{"compound": "Fe8Co2AlSn", "space_group": "I4/mmm", "method": "DFT-PBEsol", "C13 [GPa]": 140.0, "C33 [GPa]": 250.9, "C44 [GPa]": 122.6, "largest local magnetic moment (spin contribution) [Bohr magnetons]": 2.568, "Poisson's ratio (Hill)": 0.270, "polycrystalline P-wave velocity [km/s]": 5.929}
{"compound": "rhombohedral Ba1 O6 S2", "space_group": "R3", "method": "HSE06+D3(BJ)", "C13 [GPa]": -1.85, "C33 [GPa]": 11.65, "C44 [GPa]": 3.74, "Poisson's ratio (Hill)": 0.291}
{"compound": "Pd2InGa", "space_group": "P4/mmm", "method": "HISS", "C13 [GPa]": 124.8, "C33 [GPa]": 182.5, "C44 [GPa]": 59.07, "Poisson's ratio (Hill)": 0.364, "polycrystalline P-wave velocity [km/s]": 4.411, "shear sound speed (polycrystalline) [km/s]": 2.040}
{"compound": "TaSiC2", "space_group": "R3m", "method": "DFT-PBEsol", "C13 [GPa]": 109.6, "C33 [GPa]": 401.3, "C44 [GPa]": 49.45, "Poisson's ratio (Hill)": 0.308, "polycrystalline P-wave velocity [km/s]": 6.466, "shear sound speed (polycrystalline) [km/s]": 3.407}